{"compound": "delta-Pd₂Al₃", "method": "DFT-r2SCAN", "volume [Å³ per atom]": 15.9}
{"compound": "tungsten molybdenum hafnium sulfide W₂MoHfS₈", "space_group": "P3m1", "method": "PBE+D3(BJ)", "volume [Å³ per atom]": 18.3}
{"compound": "GaAl₂BAs₄", "space_group": "Cm", "system": "at p = 1 GPa", "method": "PET-MAD-S 1.6 (machine-learned potential)", "volume [Å³ per atom]": 20.5}
{"compound": "Al4C2Ge", "space_group": "R3m", "system": "at 4 GPa", "method": "DFT-PBE", "volume [Å³ per atom]": 14.0}